Simulation summary

Compound; Symmetry; Case; Functional; Result
TlIrSe3; Cmcm; -; r2SCAN+rVV10; calculated band gap 0.00 eV
Hf2VAl3; P6_3/mmc; spin polarization neglected; DFT-r2SCAN; volume 17.2 Å³ per atom